Q: What does rev-vdW-DF2 give for NH2NH adsorbed on Ru(0001) precovered with 1.3 dmbd per nm² (1.59 nm² cell, dmbd: 2,3-dimethylbutadiene) (remark: this method missed its lab check on clean surfaces; the clean surface's cell may differ in width)?
A: The change in adsorption energy from the clean surface (positive if weaker) is 0.24 eV.

Task: estimate the RPBE//rev-vdW-DF2 result for H₂ on Mo(110) with 1.8 preadsorbed CH₂CHCH₂ per nm² (lateral cell area: 1.12 nm²) (remark: the same calculation in rev-vdW-DF2 missed its lab check on clean surfaces; it may split as it lands).
Answer: change in adsorption energy from the clean surface (positive if weaker) 0.04 eV